Simulation summary

MnP-type NiSi with S substituted on Si sites at the (011) twin boundary, A = 0.66 nm² per solute
functional: GGA-PBEsol
remark: not checked against measurements
segregation energy from a substitutional site in bulk NiSi (negative if bound) (most stable site): -0.19 eV